Simulation summary

r²SCAN predicts that AlNb3(PO4)6 (R3) has a powder d_eff of 1.56 pm/V, a largest nonlinear optical coefficient d with fundamental and second harmonic polarised in the same direction of 2.15 pm/V and a Miller's rule coefficient Δ of 0.140 pm/V. r2SCAN+U gives Cr3(PO4)2 (chromium(II) orthophosphate) (P21/c) (temp. 300 K) a lattice component of thermal conductivity (κ_l) of 6.3 W/m·K, a k_L (no isotope scattering) of 6.3 W/m·K, a lattice thermal conductivity at a grain size of 100 nm of 4.4 W/m·K, a lattice heat diffusivity of 2.7 mm²/s, a volumetric heat capacity at constant volume of 2.36 MJ/(m³ K) and a mode-heat-capacity-weighted average anharmonic linewidth as a percentage of frequency of 1.5. r²SCAN predicts that B2MgO5Sr (P21/c) (temp. 300 K) has a κ_ph ∥ a of 1.8 W/m·K, a κ_lat (b axis) of 2.6 W/m·K and a LTC along the c-axis of 2.4 W/m·K. r2SCAN+rVV10 gives K3AsS3 (potassium thioarsenite) (P213) a vibrational Helmholtz free energy at 50 K of 28 meV/atom, a vibrational Helmholtz free energy at 100 K of 23 meV/atom, a vibrational Helmholtz free energy at 200 K of 0.0 meV/atom, a vibrational Helmholtz free energy at 298 K of -33 meV/atom, a vibrational Helmholtz free energy at 600 K of -179 meV/atom and a vibrational Helmholtz free energy at 1000 K of -432 meV/atom.